Simulation summary

Q: What does r2SCAN give for Ta2Nb2Si2C3 [P63/mmc]?
A: The computed band gap is 0.00 eV.

Q: What does r2SCAN give for Ta5P4 [I4/m]?
A: The computed band gap is 0.00 eV.

Q: What does r2SCAN give for PdHf8Ge3AsTe8 [R-3m]?
A: The computed band gap is 0.00 eV.

Q: What does r2SCAN+rVV10 give for Pt3GeBi5 [P31m]?
A: The computed band gap is 0.00 eV.

Q: What does G0W0 with spin-orbit coupling give for GaN [P4/nmm]?
A: The computed band gap is 2.24 eV.
As measured, GaN (P63mc) has a band gap of 3.39 eV (bulk).

Task: estimate the HSE06 result for Ba3PtO4 [Cmm2].
Answer: computed band gap 1.66 eV

Q: What does r2SCAN give for SrIrIn4 [Pmma]?
A: The computed band gap is 0.00 eV.

Q: What does r2SCAN give for Ti15W17 [Fm-3m]?
A: The computed band gap is 0.00 eV.

Task: estimate the HSE06 result for LaLuVO5 [Pnma].
Answer: computed band gap 3.23 eV

Task: estimate the HSE06 result for VSbO4 [C2/c].
Answer: computed band gap 3.20 eV

Task: estimate the HSE06 result for La3BiO7 [Cmcm].
Answer: computed band gap 2.72 eV

Task: estimate the DD-r2SCANH with spin-orbit coupling result for Lu16O23 [P1].
Answer: computed band gap 2.84 eV